Simulation summary

VO2(R), S replacing O, substituted fraction x = 1/16; r2SCAN; density of states within about 0.4 eV of the Fermi level: 0.228 states/eV per atom; spin polarisation near the Fermi level: 98.78 %; net spin moment of the cell: 8 μB; largest spin moment on one atom: 1.124 μB
RuPtAl4 (R-3m), Si substituting for Al (4-fold site), 1 in 16; PBEsol; density of states within about 0.4 eV of the Fermi level: 0.436 states/eV per atom
SnPdRhHf (F-43m), neutral vacancy on the Pd sublattice, simulation box of 32 atoms; PBEsol; density of states within about 0.4 eV of the Fermi level: 0.606 states/eV per atom
Pd9PtNb2 (P4/mmm), neutral Pt-on-Nb antisite defect, simulation box of 24 atoms; rMS-RPBEl; density of states within about 0.4 eV of the Fermi level: 0.732 states/eV per atom
Au5Ag4In6 (Cm), Zn substituting for Ag (site 3 of 4), 1 in 12; PBEsol; density of states within about 0.4 eV of the Fermi level: 0.353 states/eV per atom
Ag3Au8Sr (Cm), Li replacing Ag (next to 4 Ag and 12 Au), with 16.7% lithium; PBEsol; density of states within about 0.4 eV of the Fermi level: 0.266 states/eV per atom
BiIn2NiPd (P3m1), neutral In-on-Pd antisite defect, simulation box of 30 atoms; PBEsol; density of states within about 0.4 eV of the Fermi level: 0.458 states/eV per atom
AlTiN2 (I-42d), neutral Ti-on-Al antisite defect, simulation box of 32 atoms; WC; density of states within about 0.4 eV of the Fermi level: 0.453 states/eV per atom